Simulation summary

crystal	space group	theory	lowest ω_opt(Γ) (< 0 if imaginary) [1/cm]	lattice thermal conductivity at 300 K, averaged over x, y and z [W/(m·K)]	in-plane (⊥ c) lattice thermal conductivity at 300 K [W/(m·K)]	lattice thermal conductivity in the c direction at 300 K [W/(m·K)]	orientation-averaged phonon thermal conductivity at 300 K for isotopically pure material [W/(m·K)]
BaMg2P2O8	R-3, #148	PET-OMat-S+D3(BJ) (machine-learned potential)	87.30	3.808	4.672	2.081	3.849